Q: What does transition-state theory on r2SCAN+rVV10 with PBEsol's prefactor give for a lone Bi adatom on stepped Pt(111) at the B step (triangular microfacet) (remark: this method missed its lab check on barriers; the slab's magnetism may be an artefact)?
A: The terrace diffusion hop rate per path at 25 °C is 3.9e+07 s⁻¹, the terrace diffusion hop rate per path at 100 °C is 3.3e+08 s⁻¹, the terrace diffusion hop rate per path at 250 °C is 3.8e+09 s⁻¹ and the terrace diffusion hop rate per path at 400 °C is 1.5e+10 s⁻¹.

Q: What does optB88-vdW//rev-vdW-DF2 give for the splitting of surface-bound SiH2I2 into adsorbed SiH2I and one iodine adatom on the silicon-terminated (112) face of tetragonal MoSi2 precovered with 14.5 fluorine atoms per square nanometer (periodic surface cell of 1.24 square nanometres) (remark: the same calculation in rev-vdW-DF2 missed its lab check on clean surfaces' barriers; the surface itself rearranges; an adsorbed state may be short-lived; the layer has a lower arrangement that the search missed; the layer rearranges into a higher form than its reference, and a lower one may exist; may include a further rebuilding of the surface; only an estimate, as no saddle converged)?
A: The reaction barrier measured from the adsorbed reactant is 4.59 eV.

Task: estimate the HSE06+rVV10 on r2SCAN+rVV10 geometries result for single Nb atom on free-standing ML 1T-ZrS2 with a top-bottom S vacancy pair at the shortest possible separation (adsorbed state, 46-atom supercell of the sheet).
Answer: E_HOMO vs. vacuum level on the side with the atom -5.30 eV and E_LUMO − E_vac (atom side) -4.94 eV

Task: estimate the HSE06-D3(BJ)//r2SCAN+rVV10 result for the etch step (*O)SiF3 + HCOOH(g) → *OH + SiF3(OCHO)(g) (HCOOH breaking the last Si-O back bond; once the site has reacted with 2 HF) on (101)-oriented α-cristobalite SiO2 with 4.9 single surface silanol groups per square nanometer (lateral cell size: 1.63 nm²) (remark: not checked against measurements).
Answer: adsorption energy ΔE_ads of the unreacted species (more negative = more strongly bound) -0.72 eV, reaction energy from separated reactants to separated products 0.60 eV, overall reaction energy at the best site identified (reactants and products both separated) 0.52 eV, relative energy of the adsorbed product state (separated reactants = 0) -0.08 eV and desorption energy E_des of the volatile product 0.68 eV

Q: What does B3LYP-D4/C-PCM give for the first transition state in the aqueous cleavage of the Si-O bond of Si(NH2)3-OSiH3 (a cluster model of silicon oxynitride) by OH⁻ with N(CH3)4⁺ (3 further explicit waters, etchant at 1 mol/L, its parts already together, associative path; at this point: Si-O forms and H transfer)?
A: The interatomic distance r(Si-O) for the bond to the departing group is 1.704 Å, the imaginary frequency magnitude is 107 cm-1, the interatomic distance r(Si-O) for the developing bond is 2.294 Å and the angle of the bond being formed to the leaving-group bond is 178 °.

Q: What does r2SCAN give for an O atom (bonded to 2 In and 2 Zn; 3.72 Å from the defect) at interstitial H (charge +1; as a hydroxyl; nearest metals Zn at 2.3 Å, Zn at 2.5 Å, In at 2.7 Å, In at 2.7 Å and In at 2.7 Å) in a-In-Zn-O (cation ratio In:Zn = 1:2) (remark: such values missed their lab check; a learned potential made the glass)?
A: The ¹⁷O quadrupole coupling constant (C_Q) is 4.93 MHz and the quadrupolar asymmetry parameter ηQ is 0.08.

Task: estimate the r2SCAN+rVV10 result for Ru substituting for Al at the coincidence interface of Al-terminated θ-CuAl2(001) with two sheets of graphene (interfacial area of 1.08 nm² per solute, 3:20 surface-cell matching, rotated 15°, strains of 3.5% and -0.4% applied to the graphene) (remark: the same calculation in r2SCAN missed its lab check; an idealized interface, with no sites tried inside the graphene).
Answer: Rice-Wang ΔW_sep per solute, solute retained on the cleaved CuAl2 surface (< 0 embrittling) -0.06 eV and ΔW_sep/A, solute on the CuAl2 fracture surface -0.01 J m-2

Q: What does optB88-vdW//rev-vdW-DF2 give for *IrF6 → *IrF5 + *F on Ir(211) predosed with boron to 3.7 atoms nm⁻² (periodic surface cell of 1.09 square nanometres) (remark: the same calculation in rev-vdW-DF2 missed its lab check on clean surfaces' barriers; the clean surface was searched harder than the layer; the clean surface's value is doubtful; further bonds break past the saddle)?
A: The coverage-induced shift of the transition-state energy from its clean-surface value, both relative to the gas phase is -1.28 eV.

Task: estimate the DD-PBE0 on HSE06 geometries result for Co on Hf's site in HfSiO4 (I41/amd) (charge 0, spin 5/2, about Cs symmetry, nucleus: O with 1 Si at 1.63 Å, 1 Co at 1.98 Å and 1 Hf at 2.23 Å, 1.98 Å from the atom with the most spin) (remark: the sign means little, as η is near 1).
Answer: eQV_zz/h at the ¹⁷O nucleus -3.08 MHz

Task: estimate the DD-RSH-CAM result for Ni at an interstitial site in monoclinic arsenic tritelluride (remark: a lower state may be missing; a further charge may be stable; this method missed its lab check).
Answer: lower limit of the stable charge states 0.00 e

Q: What does r2SCAN+rVV10 give for wurtzite AlN with Mg on 16.7% of the cation sites and Si on 16.7% of the cation sites ((0001) film at -1% biaxial strain, one quasi-random Al32Mg8Si8N48 cell, lowest unconstrained path found for polarization reversal in 48 formula units) (remark: not checked against measurements)?
A: The barrier height for polarization switching is 88.7 meV per formula unit.

Q: What does HSE06 on r2SCAN geometries give for a Ga atom (bonded to 4 O; 3.52 Å from the defect) at an O vacancy holding two H (charge +2; as one H on metal and a hydroxyl; the missing O was bonded to 2 Ga; nearest metals Ga at 1.8 Å, Ga at 2.0 Å, Ga at 2.7 Å, In at 3.3 Å and In at 3.5 Å) in a-In-Ga-O (cation ratio In:Ga = 1:2) (remark: such values missed their lab check; a learned potential made the glass)?
A: The C_Q (e²qQ/h) of ⁷¹Ga is 19.6 MHz.

Q: What does r2SCAN give for amorphous Ta2O5 with one added Co atom (charge state q = +2, lowest-energy site per supercell, averaged over supercells) (remark: this method missed its lab check; a learned potential made the glass)?
A: The minimum interatomic distance to Co is 1.96 Å.

Task: estimate the r2SCAN result for Be on Mo's site in Mo3Si (Pm-3n).
Answer: Be Bader charge 1.51 e, local magnetic moment on Be 0 Bohr magnetons, V_rel -4.1 Å³, minimum Be-Mo distance 2.38 Å and minimum Be-Si distance 2.62 Å

Task: estimate the DD-r2SCAN result for a Sb–vacancy defect pair (Sb(Sn)–V(O)) in rutile tin dioxide (P42/mnm, No. 136) (lowest-energy configuration for each charge state) (remark: not checked against measurements).
Answer: V_rel (q = +1, EF = VBM) 0.1 Å³, trace of the relaxation volume tensor for q = +1, EF at the CBM 8.7 Å³, change in formation energy per unit tensile biaxial strain in the (001) plane for charge state +1 with the Fermi level at the valence band maximum -31 meV/% and dE^f/dε under [100] uniaxial tension, charge state +1, EF = EV -6 meV/%

Q: What does r2SCAN give for rhombohedral gallium(III) oxide (Ga2O3) (R-3c, No. 167) (corundum structure, (0001)[-1100] shear, all other stress components relaxed)?
A: The relative volume change at 1.4% shear strain is 0.0 %, the relative volume change at 3.5% shear strain is 0.1 %, the relative volume change at 7% shear strain is 0.4 %, the relative volume change at 10.5% shear strain is 0.9 % and the relative volume change at 14% shear strain is 1.7 %.

Q: What does r2SCAN+rVV10 give for antipolar orthorhombic (Pbca) HfO2 with Y on 9.38% of the cation sites and V on 9.38% of the cation sites (stress-free, one quasi-random Hf26Y3V3O64 cell) (remark: not checked against measurements)?
A: The pseudocubic lattice parameter, shortest axis is 4.984 Å, the middle pseudocubic lattice parameter is 5.050 Å and the longest pseudocubic lattice constant is 5.212 Å.

Task: estimate the harmonic transition-state theory on rev-vdW-DF2 result for the formation of Ni(CH2CHCH2)(CH2CHCH)* and H* from Ni(CH2CHCH2)2* on the Ni/Si-terminated NiSi(111) slab with Ni preadsorbed at an areal density of 7.8 nm⁻² (periodic surface cell of 1.16 square nanometres) (remark: this method missed its lab check on clean surfaces' barriers; the barrier may be far too high, as the path may not begin at the reactant's lowest pose; a lower path, on which other bonds change too, may exist; may be too fast, as any rise to the separated fragments isn't counted).
Answer: log10 of the reaction probability per incident gas molecule at 300 °C 0.0

Task: estimate the r2SCAN on HSE06 geometries result for Ti at the Mg position in rock-salt magnesium oxide (charge 0, spin 1, about C2h symmetry, nucleus: Ti with 6 O at 2.14 to 2.19 Å, part of the defect and with the most spin) (remark: transition-metal guests' couplings missed their lab check; much of the isotropic part may be the PAW potential's error; the orbital term is left out, and may be large; in a test radical the isotropic part was over 25% off the all-electron value).
Answer: isotropic HFCC of titanium-47 22.7 MHz

Task: estimate the harmonic transition-state theory on RPBE//rev-vdW-DF2 result for the reaction Hf(N(CH3)2)4* + H* → Hf(N(CH3)2)3* + HN(CH3)2* on Hf/N-terminated HfN(100) (remark: the saddle is only one stage's, and another may be higher; a lower minimum lies just before the saddle; DFT didn't follow the whole path).
Answer: log10 of the forward rate constant in s⁻¹ at 200 °C, per site at unit coverages -6.9, log10 of the forward rate constant in s⁻¹ at 300 °C, per site at unit coverages -3.6 and log10 of the forward rate constant in s⁻¹ at 400 °C, per site at unit coverages -1.3

Q: What does r2SCAN+rVV10//rev-vdW-DF2 give for the reaction Co(iPr-amd)2(g) → Co(s) + 2 CH3CN(g) + 5 C2H4(g) + 2 HCN(g) + 3 H2(g) (iPr-amd: N,N'-diisopropylacetamidinate) (remark: this method missed its lab check, putting depositions too far uphill)?
A: The reaction energy (electronic) is 11.34 eV, the Gibbs reaction energy at 200 °C, all gases at 1 bar each is 1.74 eV, the Gibbs reaction energy at 300 °C, all gases at 1 bar each is 0.04 eV and the Gibbs reaction energy at 400 °C, all gases at 1 bar each is -1.66 eV.

Task: estimate the optB86b-vdW on r2SCAN geometries result for Sc at the Co position in cubic cobalt disilicide (CoSi2) (Fm-3m, No. 225) (rich limits from the elemental reference phases or the onset of spontaneous vacancy formation, neglecting secondary compound phases) (remark: not checked against measurements).
Answer: defect formation energy of dissolved Sc, Co-rich chemical potentials, bulk Sc reference 2.97 eV and defect formation energy of dissolved Sc, Si-rich chemical potentials, bulk Sc reference 1.62 eV

Task: estimate the LAK on r2SCAN geometries result for an O atom (bonded to 3 In and 1 Ga; 2.53 Å from the defect) at interstitial H (charge +1; as a hydroxyl; nearest metals In at 2.3 Å, In at 2.6 Å, In at 2.7 Å, In at 2.7 Å and Ga at 3.0 Å) in a-In-Ga-O (cation ratio In:Ga = 2:1) (remark: such values missed their lab check; a learned potential made the glass).
Answer: ¹⁷O quadrupole coupling constant (C_Q) -2.09 MHz

Q: What does DD-r2SCAN + one-dimensional multiphonon theory with HSE06 coupling give for a La–Zr defect pair (La(Hf)–Zr(Hf)) in monoclinic hafnia (net magnetization 1 μB (q = 0), 0 μB (q = -1)) (remark: the host also self-traps holes; from an extrapolated curve; near or past the s-wave limit, so it only shows fast capture; such values missed their lab check badly, and real capture can be far faster)?
A: The direct multiphonon-emission cross section for valence-band hole capture at 300 K, q = -1 is 1.5e-13 cm².